According to DFT-r2SCAN, a (11-20)-oriented Ti2NAs surface (space group R3m, No. 160) (slab thickness = 7.8 Å) has a surface energy per unit area of 1.83 J/m2.
According to rev-vdW-DF2, the (100) surface of FeTi2Si2 (space group P4/mbm) (12.0 Å film) (remark: doubtful: it includes the strain energy of another functional's geometry) has a surface energy per unit area of 2.59 J/m2.